Simulation summary

Compound	Space group	System	Method	Remark	Result
orthorhombic NNb$_{3}$Si	Cmcm	(110) face, slab thickness = 12.5 Å	HSE06	-	electronic DOS in a window of about ±0.2 eV centered on the Fermi energy 0.394 states/eV per atom
triclinic AgAl$_{3}$Cu$_{3}$	P1	-	r2SCAN+SOC	-	calculated band gap E$_{g}$ 0.0 eV
TlCoBiCl6	P312	-	PET-OMat-S (machine-learned potential)	without LO-TO splitting	maximum zone-center phonon frequency (no LO-TO splitting) 247 1/cm
orthorhombic CoMnO$_{4}$	Imma	(110) face, slab thickness = 6.0 Å	r2SCAN	-	largest atomic spin magnetic moment 2.624 Bohr magnetons
monoclinic MgO$_{8}$V$_{2}$Zn$_{2}$	C2/m	-	r2SCAN	-	directional harmonic mean hole mass ⟨1/m$_{h}$*⟩⁻¹ 1.469 m_0; G$_{VRH}$ 58.27 GPa; Young's modulus (Voigt–Reuss–Hill average) 152.5 GPa; excess enthalpy over a mechanical mixture of R-3m Mg$_{3}$V$_{2}$O$_{8}$ and R-3m Zn$_{3}$V$_{2}$O$_{8}$ -1.605 meV/atom; Voigt-Reuss-Hill Poisson ratio ν$_{VRH}$ 0.308; speed of sound (longitudinal, polycrystalline) 6.862 km/s
trigonal AsGa$_{2}$In$_{2}$Sb$_{3}$	P3m1	-	MACE-MPA-0 (machine-learned potential)	-	bulk modulus 46 GPa
orthorhombic Cl$_{2}$Cs$_{2}$F$_{3}$Zn	Cmmm	-	SevenNet-l3i5 (machine-learned potential)	-	elastic Debye temperature θ$_{D}$ 178.2 K
trigonal PtRh$_{2}$	P-3m1	(0001) face, slab thickness = 19.9 Å	TM	-	work function 5.3 eV